First-principles data

* 2×2 adatom structure of clean Si(111), reaction GeH4(g) → GeH3* + H* (dissociative adsorption; GeH3 goes to the Si adatom and H to the Si rest atom) at an adatom and the nearest rest atom (bare Si and bare Si), slab model with a 1.54 nm² lateral cell: rev-vdW-DF2//r²SCAN+rVV10 (remark: not checked against measurements) pre-reaction adsorption energy, negative when bound -0.28 eV, overall reaction energy, from the separated reactants to the product -1.73 eV